formula, symmetry, system, theory, substitution energy [eV]
Sc2GaN3, I4/mmm, "Zn substituting for Ga, 1 in 5", GGA-PBEsol, 1.30
TaCo2, #227, "Ni_Co, site fraction 1/16", SevenNet-l3i5 (machine-learned potential), -0.05